Formula, Symmetry, Case, Method, Remark, Result
surface reaction Al(N(CH3)2)(CH3)(ads) → Al(CH3)(ads) + N(CH3)2(ads) on the Al termination of Al3Ti(110), -, -, harmonic transition-state theory on RPBE//rev-vdW-DF2, -, "log10 of the forward rate constant in s⁻¹ (200 °C) 5.8; log10 of the forward rate constant in s⁻¹ (300 °C) 7.1; log10 of the forward rate constant in s⁻¹ (400 °C) 8.1; log10 of the backward rate constant in s⁻¹ (300 °C, per site at unit coverages) 8.0"
gaseous TaI2, -, name: tantalum diiodide, B2GP-PLYP-D3(BJ)//ωB97X-D3(BJ), "the doublet is spin-contaminated, so the true gap may differ much; a ground state's spin is unsure", electronic energy of the doublet relative to the quartet 0.19 eV
the gas-phase dissociation MeOCH2CH2OMe → CH2OMe + CH2OMe, -, "parent molecule: 1,2-dimethoxyethane", PBE0-D3(BJ)//ωB97X-D3(BJ), not checked against measurements, bond dissociation energy at 0 K 3.33 eV
RuAl(110) with 4.0 Br per nm² on its terrace, -, "etch step *AlBr2 + *Br → AlBr3(g) (the Al is an adatom, and takes Br from the terrace), surface area of 1.00 nm² per cell", r2SCAN+rVV10, not checked against measurements; its electronic state is in doubt; r2SCAN+rVV10's magnetism here may be an artefact, "reaction energy (to the adsorbed products, before desorption) 0.04 eV; desorption energy of the gaseous product 2.86 eV"
Si2N2O, Cmc21, "Ti on Si's site, charge -1, spin 1/2, about C1 symmetry, nucleus: Si with 1 O at 1.63 Å and 3 N at 1.67 to 1.74 Å, 3.02 Å from the atom with the most spin", PBEsol on HSE06 geometries, -, net spin on the atom (in its Voronoi cell) 0.004 electrons
monoclinic HfO2, -, "nickel substitutional on hafnium (Ni(Hf)), charge -2, spin 1, about C1 symmetry, nucleus: O with 3 Hf at 2.08 to 2.20 Å and 1 Ni at 2.30 Å, 2.3 Å from the atom with the most spin", r2SCAN on HSE06 geometries, -, quadrupole coupling eQVzz/h of ¹⁷O 0.46 MHz; net spin on the atom (in its Voronoi cell) 0.029 electrons
"(010)-oriented β-Ga2O3 with a hydroxylated surface (terminal OH: 5.8 × 10¹⁴ cm⁻², bridging OH: 5.8 × 10¹⁴ cm⁻²)", -, "O atom (in ClMoO2; bonded to Mo, and to Ga of the surface; accepting an H bond from O) of the adsorbed product of the step O-H* + MoO2Cl2 → O-MoO2Cl* + HCl, areal coverage of 0.73 per square nanometer", HSE06 ΔSCF on r2SCAN+rVV10 geometries, "its lab check passed, but had no case like this; the product may have lower forms", "core-level O 1s binding energy (from the vacuum level of the adsorbate-free surface, calibrated to one measured line) 536.29 eV; core-level O 1s binding-energy shift (relative to the substrate's own line) 0.54 eV"
amorphous SiO2 with 4.1 OH per nm², -, "bis(ethylcyclopentadienyl)ruthenium adsorbed on a full inhibitor layer of butanoic acid (bound by nPrCOOH + OH* → C4H7O2* + H2O; 3.4 per nm²), 1.45 nm² cell", optB88-vdW//r2SCAN+rVV10, not checked against measurements; one patch of a glass that a learned potential made; the slab has a lower form, molecular adsorption energy (negative if bound) -1.17 eV